Simulation summary

Cs2RhCl2Br4 [I4/mmm, tetragonal] was studied in SevenNet-0 (machine-learned potential), where its lowest zone-center optical phonon frequency (negative if imaginary) equals 18.96 cm^-1.

CdTiWO6 [P-31c, trigonal] was studied in PET-MAD-S 1.6 (machine-learned potential), where its lowest zone-center optical phonon frequency (negative if imaginary) equals -96.36 cm^-1.

ordered Zn0.5Hg0.5S0.75Te0.25 [R3m, rhombohedral] was studied in PET-MAD-S 1.6 (machine-learned potential), where its lowest zone-center optical phonon frequency (negative if imaginary) equals 23.28 cm^-1.

Within MACE-MPA-0 (machine-learned potential), Sc8TeSe3 [I4mm] is found to have a lowest zone-center optical phonon frequency (negative if imaginary) of -29.26 cm^-1.

Within GGA-PBEsol, MgIrNiGa [F-43m] is found to have a lowest zone-center optical phonon frequency (negative if imaginary) of 152.9 cm^-1.

BeMg3SeTe3 [Amm2] was studied in GGA-PBEsol, where its lowest zone-center optical phonon frequency (negative if imaginary) equals 42.01 cm^-1, its ε∞ (isotropic average) equals 5.878 and its n∞ (orientational average) equals 2.424.

Within MACE-MPA-0 (machine-learned potential), IrNi5CuAu [Immm, orthorhombic] is found to have a lowest zone-center optical phonon frequency (negative if imaginary) of 58.91 cm^-1.

Sc2IrZn [Fm-3m, cubic] was studied in r²SCAN, where its lowest zone-center optical phonon frequency (negative if imaginary) equals 95.16 cm^-1.

XeBr2 [I4/mmm] was studied in SevenNet-0+D3(BJ) (machine-learned potential) (remark: doubtful: it relaxed to a cell whose proportions differ from the given one's by over 8%), where its lowest zone-center optical phonon frequency (negative if imaginary) equals 65.35 cm^-1.

Within rVV10, CaH2Te2 [P-3m1, trigonal] is found to have a lowest zone-center optical phonon frequency (negative if imaginary) of 71.00 cm^-1.

SrScSb [I4/mmm] was studied in SevenNet-l3i5 (machine-learned potential), where its lowest zone-center optical phonon frequency (negative if imaginary) equals 62.27 cm^-1.

Within SevenNet-0 (machine-learned potential), Zn4S2SeTe [P4/mmm] is found to have a lowest zone-center optical phonon frequency (negative if imaginary) of -120.8 cm^-1.